compound & symmetry & system & method & remark & result \\
\hline
orthorhombic CrFe$_{2}$Rh$_{3}$(010) & Cmmm, No. 65 & film 11.2 angstroms in thickness & PBEsol & doubtful & average DOS within approximately ±0.2 eV of the Fermi level 1.246 states/eV per atom; spin polarization P close to the Fermi level 9.84 %; maximum local spin moment 3.085 μ_B \\
hexagonal Zr$_{2}$Se(11-20) & P6$_{3}$/mmc, No. 194 & film 6.9 angstroms in thickness & HISS & - & average DOS within approximately ±0.2 eV of the Fermi level 0.463 states/eV per atom \\